Relaxed structures from a DFT study of Ge at the (20-21)[1-210] symmetric tilt grain boundary in hcp Ru

They can include metastable forms and reference structures, such as a clean host or a free molecule. Learned potentials proposed many of the starting structures, and made any amorphous part.

A periodic cell (GeRu131), relaxed in r2SCAN with the first 18 atoms held:
132
Lattice="8.1123 0 0 -4.0562 8.8405 0 0 0 25.0707" pbc="T T T"
Ru 1.352 1.648 0
Ru 4.056 1.648 0
Ru 6.76 1.648 0
Ru -1.352 8.221 0
Ru 1.352 8.221 0
Ru 4.056 8.221 0
Ru -1.352 4.112 1.175
Ru 1.352 4.112 1.175
Ru 4.056 4.112 1.175
Ru -2.704 6.351 1.331
Ru 0 6.351 1.331
Ru 2.704 6.351 1.331
Ru -2.704 6.351 23.74
Ru 0 6.351 23.74
Ru 2.704 6.351 23.74
Ru -1.352 4.112 23.895
Ru 1.352 4.112 23.895
Ru 4.056 4.112 23.895
Ru 1.348 0.003 2.205
Ru 4.053 0.003 2.204
Ru 6.758 0.003 2.205
Ru 0 2.247 2.367
Ru 2.703 2.247 2.367
Ru 5.409 2.247 2.367
Ru -0.001 4.714 3.388
Ru 2.704 4.714 3.388
Ru 5.407 4.714 3.388
Ru -1.353 6.994 3.52
Ru 1.351 6.994 3.52
Ru 4.056 6.994 3.52
Ru -0.002 0.615 4.482
Ru 2.703 0.614 4.483
Ru 5.404 0.614 4.483
Ru 1.354 2.865 4.66
Ru 4.056 2.866 4.663
Ru 6.759 2.865 4.66
Ru -1.356 5.353 5.616
Ru 1.349 5.353 5.615
Ru 4.053 5.354 5.616
Ru -2.704 7.615 5.804
Ru 0 7.61 5.809
Ru 2.704 7.615 5.805
Ru 1.35 1.233 6.728
Ru 4.053 1.228 6.734
Ru 6.756 1.232 6.729
Ru 0 3.493 6.917
Ru 2.703 3.494 6.924
Ru 5.41 3.494 6.923
Ru -2.706 5.985 7.872
Ru -0.003 5.978 7.877
Ru 2.701 5.985 7.871
Ru -1.353 8.232 8.056
Ru 1.351 8.231 8.056
Ru 4.057 8.235 8.051
Ru 2.705 1.847 9.021
Ru 5.402 1.846 9.021
Ru -0.003 1.855 9.014
Ru -1.363 4.117 9.126
Ru 1.361 4.118 9.126
Ru 4.055 4.127 9.146
Ru -1.371 6.618 10.173
Ru 1.365 6.619 10.171
Ru 4.053 6.617 10.159
Ru 1.349 0.001 10.332
Ru 6.763 0.001 10.332
Ru -0.001 8.826 10.348
Ru 1.345 2.467 11.222
Ru 4.052 2.477 11.213
Ru 6.76 2.465 11.221
Ge -0.003 4.73 11.237
Ru 2.753 4.733 11.365
Ru 5.354 4.733 11.365
Ru -0.001 0.617 12.54
Ru 2.698 0.62 12.543
Ru 5.411 0.62 12.544
Ru -2.714 7.197 12.539
Ru 2.706 7.199 12.54
Ru -0.003 7.174 12.551
Ru 0 4.708 13.677
Ru 2.72 4.72 13.712
Ru 5.392 4.72 13.712
Ru 1.352 2.466 13.882
Ru 4.053 2.473 13.873
Ru 6.755 2.467 13.881
Ru 0 8.828 14.734
Ru 2.703 8.818 14.75
Ru -2.704 8.818 14.751
Ru -1.349 6.586 14.892
Ru 1.347 6.587 14.893
Ru 4.054 6.58 14.91
Ru -1.354 4.126 15.902
Ru 1.353 4.125 15.903
Ru 4.056 4.12 15.927
Ru -0.001 1.838 16.057
Ru 2.703 1.845 16.062
Ru 5.407 1.844 16.061
Ru -1.352 8.22 17.016
Ru 1.351 8.22 17.015
Ru 4.056 8.221 17.02
Ru -2.704 5.969 17.196
Ru -0.002 5.967 17.19
Ru 2.702 5.969 17.196
Ru 0.001 3.483 18.151
Ru 2.703 3.484 18.153
Ru 5.411 3.484 18.153
Ru 1.35 1.224 18.341
Ru 4.054 1.222 18.342
Ru 6.758 1.224 18.341
Ru -2.703 7.607 19.267
Ru 0.001 7.605 19.267
Ru 2.703 7.607 19.267
Ru -1.354 5.346 19.453
Ru 1.348 5.347 19.453
Ru 4.053 5.348 19.451
Ru 1.352 2.861 20.409
Ru 4.056 2.86 20.41
Ru 6.761 2.86 20.409
Ru -0.001 0.609 20.589
Ru 2.703 0.609 20.588
Ru 5.407 0.61 20.589
Ru -1.353 6.991 21.552
Ru 1.351 6.991 21.551
Ru 4.056 6.991 21.551
Ru -0.001 4.712 21.681
Ru 2.704 4.711 21.681
Ru 5.407 4.711 21.681
Ru -0.001 2.246 22.704
Ru 2.703 2.247 22.702
Ru 5.408 2.246 22.702
Ru 1.35 0.002 22.866
Ru 4.054 0.002 22.866
Ru 6.758 0.001 22.866

A periodic cell (GeRu131), relaxed in r2SCAN with the first 18 atoms held:
132
Lattice="8.1123 0 0 -4.0562 8.8405 0 0 0 25.0707" pbc="T T T"
Ru 1.352 1.648 0
Ru 4.056 1.648 0
Ru 6.76 1.648 0
Ru -1.352 8.221 0
Ru 1.352 8.221 0
Ru 4.056 8.221 0
Ru -1.352 4.112 1.175
Ru 1.352 4.112 1.175
Ru 4.056 4.112 1.175
Ru -2.704 6.351 1.331
Ru 0 6.351 1.331
Ru 2.704 6.351 1.331
Ru -2.704 6.351 23.74
Ru 0 6.351 23.74
Ru 2.704 6.351 23.74
Ru -1.352 4.112 23.895
Ru 1.352 4.112 23.895
Ru 4.056 4.112 23.895
Ru 1.349 0.001 2.204
Ru 4.051 0.002 2.206
Ru 6.76 0.002 2.205
Ru 0.001 2.246 2.364
Ru 2.703 2.246 2.364
Ru 5.408 2.245 2.368
Ru -0.002 4.71 3.386
Ru 2.704 4.71 3.386
Ru 5.407 4.708 3.387
Ru -1.353 6.991 3.517
Ru 1.351 6.992 3.521
Ru 4.056 6.992 3.517
Ru -0.004 0.609 4.478
Ru 2.703 0.609 4.478
Ru 5.405 0.611 4.481
Ru 1.353 2.86 4.661
Ru 4.057 2.858 4.661
Ru 6.759 2.858 4.66
Ru -1.355 5.348 5.613
Ru 1.349 5.348 5.615
Ru 4.052 5.348 5.612
Ru -2.704 7.607 5.804
Ru 0.001 7.611 5.799
Ru 2.704 7.61 5.8
Ru 1.349 1.224 6.741
Ru 4.042 1.23 6.739
Ru 6.767 1.23 6.74
Ru 0.001 3.485 6.912
Ru 2.703 3.486 6.912
Ru 5.408 3.491 6.911
Ru -2.707 5.964 7.877
Ru -0.002 5.975 7.864
Ru 2.701 5.976 7.866
Ru 1.352 8.214 8.05
Ru -1.351 8.208 8.059
Ru 4.055 8.208 8.058
Ru -0.028 1.834 8.98
Ru 2.726 1.835 8.98
Ru 5.405 1.83 9.014
Ru -1.349 4.115 9.144
Ru 4.05 4.115 9.144
Ru 1.35 4.136 9.154
Ru -1.356 6.579 10.166
Ru 1.35 6.58 10.165
Ru 4.057 6.578 10.165
Ru -2.705 8.797 10.327
Ru -0.002 8.828 10.33
Ru 2.705 8.828 10.329
Ge 1.351 2.464 11.216
Ru 4.07 2.476 11.201
Ru 6.738 2.476 11.201
Ru -0.019 4.75 11.345
Ru 2.719 4.752 11.346
Ru 5.407 4.723 11.353
Ru -0.03 0.608 12.537
Ru 2.734 0.608 12.538
Ru 5.407 0.605 12.537
Ru -2.708 7.2 12.527
Ru -0.002 7.174 12.549
Ru 2.701 7.176 12.55
Ru -0.004 4.742 13.731
Ru 2.708 4.74 13.73
Ru 5.409 4.728 13.711
Ru 1.348 2.495 13.873
Ru 4.056 2.481 13.871
Ru 6.755 2.482 13.87
Ru -2.705 8.831 14.735
Ru 0 8.832 14.743
Ru 2.705 8.832 14.743
Ru -1.357 6.594 14.912
Ru 1.352 6.599 14.917
Ru 4.059 6.593 14.912
Ru -1.353 4.13 15.924
Ru 1.352 4.128 15.924
Ru 4.057 4.129 15.925
Ru 0.003 1.847 16.054
Ru 2.7 1.847 16.053
Ru 5.408 1.849 16.053
Ru -1.352 8.229 17.021
Ru 1.351 8.228 17.024
Ru 4.055 8.229 17.02
Ru -2.706 5.978 17.199
Ru -0.002 5.976 17.202
Ru 2.703 5.976 17.201
Ru 0 3.488 18.154
Ru 2.705 3.487 18.155
Ru 5.41 3.486 18.156
Ru 1.349 1.23 18.338
Ru 4.053 1.229 18.342
Ru 6.759 1.228 18.343
Ru -2.703 7.611 19.268
Ru 0 7.612 19.27
Ru 2.706 7.612 19.27
Ru -1.354 5.351 19.457
Ru 1.349 5.352 19.454
Ru 4.053 5.351 19.457
Ru 1.352 2.863 20.409
Ru 4.057 2.863 20.412
Ru 6.76 2.863 20.413
Ru -0.001 0.614 20.59
Ru 2.703 0.614 20.59
Ru 5.407 0.613 20.59
Ru -1.353 6.994 21.554
Ru 1.351 6.993 21.554
Ru 4.056 6.994 21.554
Ru -0.001 4.713 21.683
Ru 2.704 4.713 21.683
Ru 5.408 4.714 21.683
Ru -0.001 2.246 22.704
Ru 2.704 2.247 22.704
Ru 5.408 2.248 22.703
Ru 1.35 0.004 22.866
Ru 4.054 0.004 22.866
Ru 6.758 0.003 22.867

A periodic cell (GeRu131), relaxed in r2SCAN with the first 18 atoms held:
132
Lattice="8.1123 0 0 -4.0562 8.8405 0 0 0 25.0707" pbc="T T T"
Ru 1.352 1.648 0
Ru 4.056 1.648 0
Ru 6.76 1.648 0
Ru -1.352 8.221 0
Ru 1.352 8.221 0
Ru 4.056 8.221 0
Ru -1.352 4.112 1.175
Ru 1.352 4.112 1.175
Ru 4.056 4.112 1.175
Ru -2.704 6.351 1.331
Ru 0 6.351 1.331
Ru 2.704 6.351 1.331
Ru -2.704 6.351 23.74
Ru 0 6.351 23.74
Ru 2.704 6.351 23.74
Ru -1.352 4.112 23.895
Ru 1.352 4.112 23.895
Ru 4.056 4.112 23.895
Ru 1.349 0.003 2.204
Ru 4.053 0.002 2.204
Ru 6.757 0.002 2.204
Ru 0 2.246 2.367
Ru 2.704 2.247 2.365
Ru 5.408 2.246 2.365
Ru -0.001 4.713 3.388
Ru 2.701 4.712 3.388
Ru 5.408 4.712 3.387
Ru -1.353 6.992 3.518
Ru 1.351 6.992 3.518
Ru 4.055 6.992 3.52
Ru -0.003 0.61 4.481
Ru 2.702 0.609 4.481
Ru 5.405 0.61 4.48
Ru 1.353 2.86 4.657
Ru 4.056 2.863 4.659
Ru 6.76 2.861 4.656
Ru -1.357 5.349 5.613
Ru 1.35 5.349 5.612
Ru 4.053 5.35 5.614
Ru -2.706 7.606 5.803
Ru 0.001 7.608 5.804
Ru 2.706 7.606 5.803
Ru 1.348 1.226 6.726
Ru 4.053 1.228 6.726
Ru 6.757 1.226 6.727
Ru 0.001 3.485 6.915
Ru 2.705 3.489 6.915
Ru 5.409 3.489 6.915
Ru -2.697 5.978 7.885
Ru -0.002 5.972 7.882
Ru 2.693 5.978 7.885
Ru -1.352 8.229 8.048
Ru 1.351 8.229 8.049
Ru 4.056 8.226 8.05
Ru -0.003 1.834 9.014
Ru 2.702 1.85 9.006
Ru 5.404 1.851 9.007
Ru -1.353 4.105 9.139
Ru 1.35 4.106 9.139
Ru 4.055 4.12 9.148
Ru -1.37 6.576 10.137
Ru 1.365 6.576 10.139
Ru 4.054 6.581 10.172
Ru 4.055 0.01 10.307
Ru -2.703 8.831 10.328
Ru 2.703 8.83 10.327
Ru 1.35 2.477 11.203
Ru 4.052 2.472 11.208
Ru 6.755 2.476 11.203
Ru -0.001 4.705 11.389
Ru 2.704 4.712 11.358
Ru 5.406 4.712 11.357
Ru 0 0.61 12.536
Ru 2.677 0.632 12.536
Ru 5.432 0.633 12.536
Ru -2.718 7.178 12.535
Ge -0.002 7.175 12.534
Ru 2.712 7.18 12.534
Ru -0.001 4.706 13.683
Ru 2.705 4.715 13.715
Ru 5.406 4.714 13.714
Ru 1.352 2.477 13.868
Ru 4.054 2.473 13.862
Ru 6.757 2.477 13.867
Ru -2.703 8.832 14.744
Ru 2.703 8.832 14.743
Ru 4.057 0.011 14.764
Ru -1.368 6.578 14.933
Ru 1.366 6.578 14.932
Ru 4.056 6.583 14.899
Ru -1.351 4.107 15.932
Ru 1.352 4.107 15.932
Ru 4.056 4.121 15.923
Ru -0.001 1.835 16.057
Ru 2.705 1.851 16.064
Ru 5.407 1.852 16.063
Ru -1.352 8.231 17.023
Ru 1.352 8.231 17.023
Ru 4.056 8.228 17.022
Ru -2.696 5.98 17.185
Ru 0 5.974 17.189
Ru 2.694 5.981 17.186
Ru 0.001 3.488 18.157
Ru 2.705 3.491 18.156
Ru 5.409 3.49 18.156
Ru 1.35 1.228 18.344
Ru 4.054 1.229 18.344
Ru 6.759 1.228 18.344
Ru -2.705 7.608 19.267
Ru 0.001 7.61 19.267
Ru 2.707 7.608 19.268
Ru -1.356 5.351 19.457
Ru 1.352 5.351 19.458
Ru 4.054 5.351 19.456
Ru 1.353 2.862 20.414
Ru 4.057 2.864 20.412
Ru 6.76 2.862 20.414
Ru -0.001 0.612 20.59
Ru 2.704 0.61 20.59
Ru 5.407 0.611 20.59
Ru -1.353 6.994 21.554
Ru 1.351 6.994 21.554
Ru 4.056 6.993 21.551
Ru 0 4.715 21.682
Ru 2.702 4.714 21.682
Ru 5.41 4.714 21.682
Ru -0.001 2.247 22.703
Ru 2.703 2.247 22.705
Ru 5.408 2.247 22.706
Ru 1.35 0.003 22.866
Ru 4.054 0.003 22.867
Ru 6.759 0.003 22.867

A periodic cell (GeRu131), relaxed in r2SCAN with the first 18 atoms held:
132
Lattice="8.1123 0 0 -4.0562 8.8405 0 0 0 25.0707" pbc="T T T"
Ru 1.352 1.648 0
Ru 4.056 1.648 0
Ru 6.76 1.648 0
Ru -1.352 8.221 0
Ru 1.352 8.221 0
Ru 4.056 8.221 0
Ru -1.352 4.112 1.175
Ru 1.352 4.112 1.175
Ru 4.056 4.112 1.175
Ru -2.704 6.351 1.331
Ru 0 6.351 1.331
Ru 2.704 6.351 1.331
Ru -2.704 6.351 23.74
Ru 0 6.351 23.74
Ru 2.704 6.351 23.74
Ru -1.352 4.112 23.895
Ru 1.352 4.112 23.895
Ru 4.056 4.112 23.895
Ru 1.348 0.004 2.205
Ru 4.053 0.005 2.204
Ru 6.759 0.004 2.205
Ru 0 2.25 2.369
Ru 2.704 2.248 2.367
Ru 5.408 2.248 2.367
Ru -0.001 4.718 3.388
Ru 2.704 4.718 3.389
Ru 5.406 4.718 3.388
Ru -1.354 6.998 3.518
Ru 1.353 6.998 3.518
Ru 4.056 6.998 3.524
Ru -0.003 0.615 4.482
Ru 2.701 0.619 4.48
Ru 5.406 0.62 4.48
Ru 1.352 2.87 4.657
Ru 4.056 2.869 4.663
Ru 6.76 2.871 4.657
Ru -1.355 5.36 5.614
Ru 1.348 5.359 5.613
Ru 4.053 5.358 5.619
Ru -2.698 7.625 5.814
Ru 0 7.62 5.805
Ru 2.698 7.625 5.815
Ru 1.346 1.244 6.726
Ru 4.053 1.239 6.726
Ru 6.759 1.245 6.726
Ru 0.001 3.496 6.921
Ru 2.703 3.499 6.913
Ru 5.409 3.498 6.912
Ru -2.707 5.978 7.875
Ru -0.002 5.986 7.874
Ru 2.701 5.979 7.874
Ru -1.354 8.236 8.035
Ru 1.355 8.237 8.035
Ru 4.057 8.224 8.057
Ru -0.003 1.873 9.01
Ru 2.695 1.884 9.012
Ru 5.412 1.885 9.011
Ru -1.353 4.136 9.149
Ru 1.352 4.135 9.15
Ru 4.055 4.116 9.151
Ru -1.353 6.572 10.186
Ru 1.35 6.571 10.187
Ru 4.053 6.579 10.168
Ru -2.759 8.839 10.329
Ge -0.001 8.808 10.304
Ru 2.759 8.839 10.328
Ru 1.345 2.486 11.208
Ru 4.052 2.494 11.208
Ru 6.759 2.487 11.208
Ru -0.001 4.724 11.371
Ru 2.704 4.73 11.369
Ru 5.405 4.73 11.368
Ru -0.001 0.607 12.54
Ru 2.695 0.592 12.517
Ru 5.413 0.593 12.516
Ru -2.713 7.174 12.539
Ru 2.705 7.174 12.538
Ru -0.005 7.132 12.568
Ru -0.001 4.699 13.734
Ru 2.701 4.71 13.717
Ru 5.408 4.71 13.716
Ru 1.357 2.467 13.866
Ru 4.053 2.458 13.861
Ru 6.749 2.466 13.866
Ru -2.697 8.82 14.735
Ru -0.001 8.816 14.73
Ru 2.695 8.819 14.733
Ru -1.354 6.572 14.916
Ru 1.349 6.573 14.916
Ru 4.054 6.579 14.904
Ru -1.357 4.105 15.929
Ru 1.353 4.105 15.93
Ru 4.055 4.106 15.921
Ru -0.002 1.827 16.051
Ru 2.703 1.828 16.056
Ru 5.405 1.828 16.056
Ru -1.354 8.212 17.019
Ru 1.351 8.212 17.019
Ru 4.055 8.213 17.014
Ru -2.708 5.962 17.198
Ru -0.003 5.961 17.198
Ru 2.703 5.962 17.197
Ru 0 3.474 18.153
Ru 2.706 3.476 18.156
Ru 5.407 3.475 18.156
Ru 1.349 1.217 18.339
Ru 4.053 1.216 18.34
Ru 6.757 1.217 18.339
Ru -2.703 7.601 19.267
Ru 0 7.6 19.268
Ru 2.703 7.601 19.267
Ru -1.356 5.34 19.455
Ru 1.349 5.34 19.455
Ru 4.052 5.342 19.455
Ru 1.352 2.855 20.412
Ru 4.056 2.854 20.412
Ru 6.76 2.854 20.412
Ru -0.002 0.604 20.588
Ru 2.702 0.605 20.589
Ru 5.406 0.605 20.589
Ru -1.354 6.988 21.552
Ru 1.351 6.988 21.551
Ru 4.055 6.988 21.553
Ru -0.001 4.709 21.682
Ru 2.703 4.709 21.683
Ru 5.407 4.708 21.683
Ru -0.001 2.245 22.703
Ru 2.703 2.244 22.704
Ru 5.407 2.243 22.705
Ru 1.35 0 22.865
Ru 4.054 0 22.866
Ru 6.758 0 22.866

A periodic cell (GeRu131), relaxed in r2SCAN with the first 18 atoms held:
132
Lattice="8.1123 0 0 -4.0562 8.8405 0 0 0 25.0707" pbc="T T T"
Ru 1.352 1.648 0
Ru 4.056 1.648 0
Ru 6.76 1.648 0
Ru -1.352 8.221 0
Ru 1.352 8.221 0
Ru 4.056 8.221 0
Ru -1.352 4.112 1.175
Ru 1.352 4.112 1.175
Ru 4.056 4.112 1.175
Ru -2.704 6.351 1.331
Ru 0 6.351 1.331
Ru 2.704 6.351 1.331
Ru -2.704 6.351 23.74
Ru 0 6.351 23.74
Ru 2.704 6.351 23.74
Ru -1.352 4.112 23.895
Ru 1.352 4.112 23.895
Ru 4.056 4.112 23.895
Ru 1.349 0.003 2.204
Ru 4.054 0.002 2.206
Ru 6.756 0.003 2.206
Ru -0.003 2.246 2.366
Ru 2.706 2.246 2.365
Ru 5.407 2.247 2.37
Ru -0.002 4.715 3.386
Ru 2.703 4.714 3.385
Ru 5.407 4.709 3.387
Ru -1.354 6.994 3.518
Ru 1.351 6.991 3.523
Ru 4.056 6.994 3.518
Ru -0.003 0.611 4.481
Ru 2.7 0.611 4.479
Ru 5.405 0.607 4.482
Ru 1.352 2.864 4.662
Ru 4.051 2.868 4.672
Ru 6.765 2.869 4.671
Ru -1.357 5.354 5.617
Ru 1.347 5.351 5.616
Ru 4.053 5.354 5.616
Ru -2.705 7.605 5.808
Ru 0 7.612 5.801
Ru 2.703 7.612 5.8
Ru 1.348 1.225 6.725
Ru 4.051 1.221 6.731
Ru 6.757 1.22 6.732
Ru -0.005 3.477 6.89
Ru 2.709 3.478 6.889
Ru 5.408 3.475 6.927
Ru -2.708 5.99 7.871
Ru -0.004 5.99 7.878
Ru 2.702 5.992 7.878
Ru -1.354 8.223 8.055
Ru 1.351 8.21 8.067
Ru 4.057 8.223 8.055
Ru -0.015 1.808 9.025
Ru 2.713 1.808 9.025
Ru 5.405 1.841 9.018
Ge 1.351 4.1 9.068
Ru -1.401 4.123 9.153
Ru 4.101 4.123 9.154
Ru -1.355 6.588 10.178
Ru 1.349 6.625 10.169
Ru 4.055 6.588 10.178
Ru 1.35 0.003 10.334
Ru -0.006 8.835 10.341
Ru 2.707 8.834 10.341
Ru 1.347 2.494 11.202
Ru 4.056 2.479 11.211
Ru 6.75 2.48 11.21
Ru 0.023 4.704 11.347
Ru 2.677 4.705 11.345
Ru 5.405 4.731 11.374
Ru 0.006 0.62 12.542
Ru 2.695 0.621 12.542
Ru 5.407 0.621 12.542
Ru -2.708 7.189 12.542
Ru -0.007 7.202 12.533
Ru 2.704 7.202 12.534
Ru -0.014 4.745 13.697
Ru 2.718 4.745 13.696
Ru 5.408 4.736 13.722
Ru 1.349 2.497 13.861
Ru 4.049 2.495 13.864
Ru 6.761 2.495 13.864
Ru 1.351 0.003 14.744
Ru 4.056 0.005 14.744
Ru 6.759 0.004 14.745
Ru -1.355 6.602 14.91
Ru 1.351 6.6 14.896
Ru 4.056 6.602 14.91
Ru -1.351 4.129 15.926
Ru 1.351 4.136 15.899
Ru 4.053 4.13 15.926
Ru -0.001 1.853 16.058
Ru 2.702 1.853 16.058
Ru 5.407 1.854 16.052
Ru -1.352 8.233 17.022
Ru 1.351 8.233 17.016
Ru 4.055 8.233 17.022
Ru -2.706 5.982 17.196
Ru 0 5.981 17.194
Ru 2.7 5.981 17.194
Ru 0.002 3.493 18.153
Ru 2.704 3.493 18.153
Ru 5.41 3.494 18.151
Ru 1.349 1.235 18.341
Ru 4.053 1.234 18.339
Ru 6.758 1.233 18.339
Ru -2.703 7.616 19.267
Ru 0.001 7.615 19.267
Ru 2.705 7.615 19.267
Ru -1.354 5.356 19.453
Ru 1.35 5.355 19.453
Ru 4.053 5.356 19.453
Ru 1.352 2.866 20.41
Ru 4.056 2.867 20.409
Ru 6.761 2.867 20.409
Ru -0.002 0.616 20.589
Ru 2.704 0.615 20.589
Ru 5.407 0.616 20.589
Ru -1.353 6.995 21.552
Ru 1.351 6.997 21.552
Ru 4.055 6.996 21.552
Ru -0.001 4.716 21.682
Ru 2.703 4.716 21.682
Ru 5.408 4.715 21.682
Ru -0.001 2.248 22.703
Ru 2.703 2.249 22.703
Ru 5.408 2.249 22.702
Ru 1.35 0.005 22.867
Ru 4.054 0.005 22.866
Ru 6.758 0.004 22.866

A periodic cell (GeRu131), relaxed in r2SCAN with the first 18 atoms held:
132
Lattice="8.1123 0 0 -4.0562 8.8405 0 0 0 25.0707" pbc="T T T"
Ru 1.352 1.648 0
Ru 4.056 1.648 0
Ru 6.76 1.648 0
Ru -1.352 8.221 0
Ru 1.352 8.221 0
Ru 4.056 8.221 0
Ru -1.352 4.112 1.175
Ru 1.352 4.112 1.175
Ru 4.056 4.112 1.175
Ru -2.704 6.351 1.331
Ru 0 6.351 1.331
Ru 2.704 6.351 1.331
Ru -2.704 6.351 23.74
Ru 0 6.351 23.74
Ru 2.704 6.351 23.74
Ru -1.352 4.112 23.895
Ru 1.352 4.112 23.895
Ru 4.056 4.112 23.895
Ru 1.35 0.001 2.204
Ru 4.054 0.001 2.204
Ru 6.758 0.002 2.204
Ru 0 2.246 2.364
Ru 2.705 2.246 2.364
Ru 5.408 2.248 2.368
Ru -0.002 4.711 3.386
Ru 2.704 4.711 3.385
Ru 5.408 4.713 3.388
Ru -1.353 6.99 3.519
Ru 1.352 6.991 3.516
Ru 4.056 6.99 3.519
Ru -0.003 0.61 4.478
Ru 2.703 0.611 4.477
Ru 5.406 0.609 4.479
Ru 1.352 2.859 4.657
Ru 4.057 2.863 4.656
Ru 6.76 2.862 4.657
Ru 1.349 5.348 5.617
Ru -1.345 5.355 5.624
Ru 4.044 5.355 5.624
Ru -2.704 7.614 5.799
Ru 0.001 7.609 5.801
Ru 2.703 7.608 5.801
Ru 1.349 1.222 6.731
Ru 4.053 1.231 6.722
Ru 6.759 1.231 6.723
Ru -0.001 3.474 6.912
Ru 2.707 3.474 6.913
Ru 5.409 3.487 6.914
Ru -2.707 5.965 7.876
Ru -0.016 5.965 7.863
Ru 2.716 5.966 7.862
Ru -1.351 8.226 8.046
Ru 1.353 8.244 8.039
Ru 4.056 8.225 8.046
Ru -0.001 1.837 9.007
Ru 2.7 1.838 9.006
Ru 5.405 1.832 9.023
Ru -1.358 4.114 9.14
Ru 1.351 4.085 9.138
Ru 4.06 4.114 9.142
Ru -1.397 6.583 10.153
Ge 1.349 6.637 10.203
Ru 4.096 6.583 10.152
Ru 1.35 0.003 10.328
Ru 4.048 0.022 10.319
Ru 6.765 0.022 10.32
Ru 1.347 2.497 11.197
Ru 4.044 2.492 11.216
Ru 6.763 2.492 11.216
Ru -0.006 4.725 11.344
Ru 2.707 4.724 11.345
Ru 5.407 4.708 11.374
Ru -0.001 0.617 12.54
Ru 2.702 0.616 12.54
Ru 5.406 0.612 12.542
Ru -2.709 7.192 12.522
Ru -0.011 7.192 12.603
Ru 2.706 7.192 12.603
Ru -0.005 4.721 13.71
Ru 2.707 4.721 13.711
Ru 5.407 4.727 13.715
Ru 1.349 2.485 13.863
Ru 4.052 2.486 13.867
Ru 6.757 2.486 13.867
Ru 1.35 0 14.746
Ru 4.054 0.004 14.755
Ru 6.76 0.003 14.756
Ru -1.35 6.593 14.905
Ru 1.35 6.586 14.894
Ru 4.05 6.593 14.905
Ru -1.354 4.128 15.927
Ru 1.351 4.129 15.924
Ru 4.054 4.128 15.928
Ru 0.001 1.848 16.06
Ru 2.7 1.848 16.06
Ru 5.406 1.845 16.058
Ru -1.354 8.225 17.022
Ru 1.35 8.223 17.019
Ru 4.056 8.225 17.021
Ru -2.707 5.975 17.202
Ru -0.005 5.975 17.204
Ru 2.703 5.976 17.204
Ru 0.001 3.486 18.155
Ru 2.704 3.487 18.155
Ru 5.409 3.486 18.154
Ru 1.349 1.228 18.341
Ru 4.053 1.228 18.343
Ru 6.757 1.228 18.343
Ru -2.704 7.612 19.27
Ru 0 7.611 19.27
Ru 2.704 7.611 19.271
Ru -1.354 5.352 19.456
Ru 1.349 5.351 19.456
Ru 4.052 5.352 19.455
Ru 1.352 2.862 20.412
Ru 4.056 2.862 20.412
Ru 6.76 2.862 20.412
Ru -0.001 0.613 20.591
Ru 2.703 0.613 20.591
Ru 5.407 0.613 20.59
Ru -1.353 6.993 21.553
Ru 1.351 6.994 21.554
Ru 4.055 6.993 21.554
Ru -0.002 4.713 21.683
Ru 2.704 4.713 21.683
Ru 5.407 4.713 21.684
Ru -0.001 2.247 22.704
Ru 2.703 2.247 22.705
Ru 5.408 2.247 22.704
Ru 1.35 0.003 22.866
Ru 4.054 0.003 22.867
Ru 6.758 0.003 22.867
